{"formula": "PuNi3-type PrNi₃", "xc": "r2SCAN meta-GGA", "plasma frequency [eV]": 2.64, "rms Fermi velocity [×10⁵ m/s]": 2.43, "resistivity times mean free path [×10⁻¹⁶ Ω m²]": 19.2, "lowest plasma frequency [eV]": 2.62, "highest plasma frequency [eV]": 2.65, "resistivity times mean free path along best axis [×10⁻¹⁶ Ω m²]": 19.0}